## Co3RuV4 (#229)
RPA@PBEsol results
remark: doubtful: it includes the strain energy of another functional's geometry
ΔH_mix relative to VRu (Pm-3m) and VCo (Pm-3m): 9.298 meV atom⁻¹